First-principles data

r2SCAN+rVV10 gives a free-standing (111) film of 5 cation layers cut from non-polar orthorhombic (Pbcn) ZrO2 (indexed on a 5.0 × 5.6 × 5.2 Å cell, with 2 × (O replaced by 2 F) on each face per 48 Å² cell) (remark: not checked against measurements; the Pbcn crystal isn't quite a minimum) an average cation Bader charge in cation layer 1 from the surface (averaged over both surfaces) of 2.71 e, an average cation Bader charge in cation layer 2 from the surface (averaged over both surfaces) of 2.69 e and an average cation Bader charge in cation layer 3 from the surface (averaged over both surfaces) of 2.69 e.
r2SCAN+rVV10 predicts that a vacuum-separated HfO$_2$ (001) slab containing 6 cation planes and constructed from the non-centrosymmetric orthorhombic structure (space group Pca2_1) (bulk P ∥ c, 1×2 cell, 2 × [OH⁻(ads) on the +P face, H⁺(ads) on the −P face] per 52 Å² cell) (remark: not checked against measurements) has an average net cation charge from Bader analysis in cation layer 1, counted from the face with positive bound charge of 2.61 e, an average net cation charge from Bader analysis in cation layer 2, counted from the face with positive bound charge of 2.65 e, an average net cation charge from Bader analysis in cation layer 3, counted from the face with positive bound charge of 2.66 e, an average net cation charge from Bader analysis in cation layer 4, counted from the face with positive bound charge of 2.66 e, an average net cation charge from Bader analysis in cation layer 5, counted from the face with positive bound charge of 2.66 e and an average net cation charge from Bader analysis in cation layer 6, counted from the face with positive bound charge of 2.61 e.
r2SCAN+rVV10 gives a free-standing (100) film of 8 cation layers cut from polar orthorhombic (Pca21) Hf0.5Zr0.5O2 (polar axis c, Hf and Zr in alternate planes, with 2 H2O taken up on each face per 26 Å² cell) (remark: not checked against measurements) an average net cation charge from Bader analysis in cation layer 1, counted from the face with positive bound charge of 2.66 e, an average net cation charge from Bader analysis in cation layer 2, counted from the face with positive bound charge of 2.67 e, an average net cation charge from Bader analysis in cation layer 3, counted from the face with positive bound charge of 2.67 e, an average net cation charge from Bader analysis in cation layer 4, counted from the face with positive bound charge of 2.67 e, an average net cation charge from Bader analysis in cation layer 5, counted from the face with positive bound charge of 2.67 e and an average net cation charge from Bader analysis in cation layer 6, counted from the face with positive bound charge of 2.67 e.